Calculated properties

| Compound | System | Functional | Result |
|---|---|---|---|
| gaseous BF3(NH3) | name: amminetrifluoroboron | ωB97M-V//ωB97X-D3(BJ) | F 2p weight in the hole orbital created by vertical ionization 68 %; N 2p weight in the hole orbital created by vertical ionization 27 %; hole-orbital RMS radius (vertical ionisation) 1.6 angstrom |
| gaseous SiF4 | name: silicon tetrafluoride | ωB97M-V//ωB97X-D3(BJ) | F 2p weight in the hole orbital created by vertical ionization 100 %; hole-orbital RMS radius (vertical ionisation) 1.7 angstrom |
| gaseous HfF4 | name: hafnium tetrafluoride | ωB97M-V//ωB97X-D3(BJ) | F 2p weight in the hole orbital created by vertical ionization 99 %; hole-orbital RMS radius (vertical ionisation) 2.0 angstrom |
| gaseous YF3 | name: yttrium trifluoride | ωB97M-V//ωB97X-D3(BJ) | F 2p weight in the hole orbital created by vertical ionization 96 %; hole-orbital RMS radius (vertical ionisation) 2.1 angstrom |